| Formula | System | Method | Remark | Result |
|---|---|---|---|---|
| clean (111) surface of copper | one impact of a neutral 50 eV Ar atom, incident angle 75° (0° = normal), undeflected path 1.76 Å from one Cu and 1.16 Å from a second, both in the topmost layer, sample at 0 K | r2SCAN molecular dynamics | one trajectory, not a mean | largest depth attained by Ar along the inward normal from the uppermost host atom (negative above it) -1.67 Å; distance of closest approach between the projectile and any Cu atom 1.75 Å; highest recoil energy among the slab's copper atoms 0.98 eV |
| Si$_3$N$_4$ (amorphous, with F and NH, rearranged) | one impact of a neutral 35 eV Ar atom, polar angle 0°, aim offset 0.1 Å from the middle of the largest open gap between the top atoms, incoming line 0.24 Å from H (1.7 Å below top) and 0.37 Å from N (2.5 Å below top), 0 K substrate | r2SCAN molecular dynamics | the slab is thin for this impact; one trajectory, not a mean; a learned potential made the glass | largest depth attained by Ar along the inward normal from the uppermost host atom (negative above it) 3.07 Å |
| adsorbate-free buckled-dimer Si(100)-p(2×2) surface | one impact of a neutral 75 eV Ar atom, along the surface normal, aimed 0.1 Å off the midpoint of the widest opening between the top atoms, line of flight 2.00 Å from Si 1.4 Å down and 0.10 Å from Si 2.7 Å down from the top, substrate at 0 K | r2SCAN molecular dynamics | the slab is thin for this impact; one trajectory, not a mean | largest depth attained by Ar along the inward normal from the uppermost host atom (negative above it) 4.20 Å |
| initially bare W(110) after adding 14.2 F per nm² | one impact of a neutral 25 eV Ar atom, incident along the normal, on a line that passes 1.68 Å from F 1.6 Å above the top and 1.37 Å from F 1.3 Å above the top, slab at 0 K | r2SCAN molecular dynamics | one trajectory, not a mean | largest depth attained by Ar along the inward normal from the uppermost host atom (negative above it) -0.92 Å; distance of closest approach between the projectile and any F atom 1.78 Å; distance of closest approach between the projectile and any W atom 1.98 Å; highest recoil energy among the slab's tungsten atoms 2.17 eV; highest recoil energy among the slab's fluorine atoms 5.22 eV |